## rhombohedral LuYAl2O6 (R32, rhombohedral)
GGA-PBE results
calculated band gap: 5.27 eV

## tetragonal Pb4FeRuTa2O12 (I4/mmm, tetragonal), -3% uniaxial strain along [100]
GGA-PBEsol results
calculated band gap: 0.00 eV